At the DFT-PBEsol level, Y_Mo× in Chevrel-phase Mo₆YS₈ (relative to the pure elements, supercell of 30 atoms) shows an E_form of 0.06 eV. At the PET-OMat-S (machine-learned potential) level, Pd₄CoFe₅ (Pmmm, No. 47) shows a Debye temperature derived from elastic moduli of 310.5 K. According to N12, P_S (site 3 of 3) in AlMnY₃S₇ (P6₃, No. 173) (1 out of 14) (remark: not the ground state; doubtful: the moment doesn't fit the electron count, so bands are partly filled on this k-mesh) has a total spin magnetic moment of the cell of 8.498 Bohr magnetons and a largest atomic spin magnetic moment of 3.689 Bohr magnetons. According to DFT-PBEsol, CoBa₂N₂(010) (C2/m, No. 12) (thickness t = 8.4 Å) has a surface energy of 0.62 J m⁻². According to r²SCAN+rVV10, NbFeS5 (P21/m) has a magnetic moment per atom of 0.22 Bohr magnetons per atom. At the v2-sregTM level, Nb₅Ta₄Hf(101) (P4/mmm, No. 123) (thickness t = 12.9 Å) shows a density of states within about 0.2 eV of the Fermi energy of 1.201 states/eV per atom. At the DFT-PBEsol level, V_Zr× in Ta₃ZrC₄ (I4/mmm, No. 139) (relative to the pure elements, supercell of 32 atoms) (remark: doubtful) shows an E_form of 5.57 eV. According to DFT-PBEsol, CsBH₄(001) (F4̄3m, No. 216) (thickness t = 10.8 Å) has an E_vac − E_CBM of 1.02 eV. At the DFT (LDA) level, CoAsS (P2₁3, No. 198) shows an E_form of -0.67 eV/atom. At the BEEF-vdW level, Zr_Ti in MoTi₂ (I4/mmm, No. 139) (1 out of 18) shows a density of states within about 0.4 eV of the Fermi energy of 1.520 states/eV per atom. According to DFT-HSE06, a neutral O vacancy (next to 2 Ge and 1 Ti) in TiGeO4 (P21212) (24-atom cell) has a calculated max. energy gap near EF of 2.671 eV and a calculated E_gap (HOMO-LUMO) of 2.671 eV. According to DFT (LDA), Cu₂SrSiS₄ (I4̄2m, No. 121) (remark: doubtful) has an electron effective mass m* of 0.25 m_0. At the SCAN level, S_B in AlB2-type VB₂ (P6/mmm, No. 191) (1 out of 16) shows a density of states within about 0.4 eV of the Fermi energy of 0.499 states/eV per atom. According to DFT-r2SCAN, Mo₂Zr₂SiGe (P2₁/m, No. 11) has a cell volume per atom of 17.2 A^3/atom. According to DFT-HSE06, In₃CuPt₂La₃ (P6̄2m, No. 189) has a cell volume per atom of 23.8 A^3/atom. At the DFT-PBEsol level, P_V in alpha-V₂Cu₃O₈ (1 out of 4) shows a density of states within about 0.4 eV of the Fermi energy of 0.256 states/eV per atom, an electron spin polarization in an energy window around EF of -22.43 %, a total spin magnetic moment of the cell of 3.905 Bohr magnetons and a largest atomic spin magnetic moment of 0.588 Bohr magnetons. At the BEEF-vdW level, Pd₂GdGe₂ (Fmmm, No. 69) shows a calculated bandgap of 0.00 eV. At the PET-MAD-S 1.6 (machine-learned potential) level, Neᵢ× in K₂HSBr (P2₁/m, No. 11) (relative to the pure elements, supercell of 40 atoms) shows an E_form of 0.58 eV. According to DFT-r2SCAN, SnPbRb₂GeSe₄ (Cm, No. 8) has an E_mix (ref. Rb₂PbSn₂Se₄ and Rb₂PbGe₂Se₄, both C2/m) of -3.529 meV atom⁻¹. According to DFT (LDA), PtPd₂Ti₃Ge₂Si (Amm2, No. 38) (remark: doubtful: it includes the strain energy of another functional's geometry) has an E_mix (ref. Ti₃Pd₃Ge₂Si and Ti₃Pt₃Ge₂Si, both P6̄2m) of -4.746 meV atom⁻¹. According to DFT-PBEsol, Zr3TiB2 (Cm) has a polycrystalline longitudinal sound velocity of 6.183 km/s, a polycrystalline transverse sound velocity of 3.504 km/s and a Debye temperature derived from elastic moduli of 465.6 K. At the HSE06+D3 level, an isolated sheet of Sb₂Te₃ (P3̄m1, No. 164) (1 monolayer) shows a cleavage energy Ecl of 0.23 J m⁻². At the mTASK level, AgPd₃Hf₂ (P4mm, No. 99) shows a density of states within about 0.2 eV of the Fermi energy of 0.299 states/eV per atom. According to PET-MAD-S 1.6 (machine-learned potential), As_Sn (next to 1 Bi and 5 Sb) in BiSn₅Sb₄ (Fmmm, No. 69) (1 out of 15) (remark: doubtful: it relaxed to a cell whose proportions differ from the given one's by over 8%) has a substitution energy E_sub of -0.48 eV.